SnCu₃Ca₂ (R-3m, #166), constrained to the Ca₂Pt₃Sn lattice; r2SCAN; mean nearest-neighbour distance: 2.848 Å; Cu-site bond length averaged over the 12 nearest neighbours: 3.005 Å
Sb₂OSe₂ (Cmc2₁, #36); vdW-DF2; volume per atom: 27 Å³/atom
NbCsNa₂O₄ (I-42m, #121), (001)-plane biaxial strain: -1%; r2SCAN+D3(BJ); computed energy band gap: 4.6 eV
InGa3AlP5 (Cm); LDA; volume per atom: 21 Å³/atom